First-principles data

* V_Si(H)_2 complex in the near-interface region of Si4O5N2 on Si(001), distance from interface 1 into the Si: 3.4 Å: TASK (remark: one site in one model; the same calculation in HSE06 missed its lab check) 0/-1 trap level above the silicon valence band edge 0.80 eV
* H interstitial near the Si(111) interface with Si3N4, 4.1 Å into Si from interface 2, 2 Si bonds at q = +1, 1 Si bonds at q = -1: hybrid DFT (HSE06) (remark: one site in one model; its depth differs with its charge; this method missed its lab check) 0/-1 trap level above the silicon valence band edge 0.96 eV, trap depth below the Si conduction band, 0/-1 transition 0.17 eV, 0/-1 CTL referenced to the VBM of amorphous Si3N4 2.30 eV, E_C − E_t (0/-1, a-Si3N4) 2.14 eV
* Si vacancy near the interface of a HfO2/SiO2 stack on Si(001), 3.0 Å inside the Si from Si/SiO2 interface 1 (top (001) face of Si), site with 4 bonds to Si: HISS (remark: one site in one model; one charge is only metastable; a nearby site is lower; a lower state of another sort isn't counted; not converged with the cell's size; the same calculation in HSE06 missed its lab check) -1/-2 trap level above the silicon valence band edge 1.42 eV
* O vacancy near the interfaces of Al2O3 over SiO2 on Si(001), 0.9 Å into amorphous SiO2 from interface 4, the lower (001) face of Si against SiO2, site bonded to 2 Si: DFT (r2SCAN) (remark: one site in one model; one charge is only metastable; includes a wider rearrangement of the stack; not converged with the cell's size; the same calculation in HSE06 missed its lab check) +1/0 trap level above the silicon valence band edge -2.19 eV
* an N vacancy with added F near the interface of Si2N2O on Si(001), 0.2 Å into the Si from interface 1: hybrid DFT (HSE06) (remark: one site in one model; one charge is only metastable; this method missed its lab check) 0/-1 trap level above the silicon valence band edge 1.85 eV, 0/-2 trap level above the silicon valence band edge 1.70 eV, -1/-2 trap level above the silicon valence band edge 1.55 eV
* substitutional In on the Si site with added H near the HfO2/Si(001) interface, 3.0 Å deep in Si, interface 1, top HfO2/Si(001) interface: DFT (r2SCAN) (remark: one site in one model; one charge is only metastable; its depth differs with its charge; the same calculation in HSE06 missed its lab check) +1/0 trap level above the silicon valence band edge -1.04 eV
* N on Si's site near the interface of pseudomorphic Si0.75Ge0.25 on Si(001), depth 2.4 Å in Si0.75Ge0.25 from interface 1, 4 Si nearest neighbours: hybrid DFT (HSE06) (remark: one site in one model; this method missed its lab check) 0/-1 trap level above the silicon valence band edge 0.86 eV, trap depth below the Si conduction band, 0/-1 transition 0.27 eV
* N on Si's site near the interface of nitrided SiO2 on Si(001), distance from interface 1 into the Si: 4.2 Å: HISS (remark: one site in one model; the same calculation in HSE06 missed its lab check) +1/0 trap level above the silicon valence band edge 0.05 eV, 0/-1 trap level above the silicon valence band edge 1.26 eV
* a Si vacancy near the interface of ZrO2/SiO2 on Si(001), 1.7 Å into the Si from interface 1, the upper (001) face of Si against SiO2, at a site bonded to 4 Si: TASK (remark: one site in one model; a nearby site is lower; a lower state of another sort isn't counted; the defect moves or rebonds away from this site; includes a wider rearrangement of the stack; the same calculation in HSE06 missed its lab check) +1/0 trap level above the silicon valence band edge 0.10 eV